With r²SCAN, we obtain for vasilite (Pd$_{16}$S$_7$) a modulus of rigidity of 35 GPa and a tensile modulus of 96 GPa.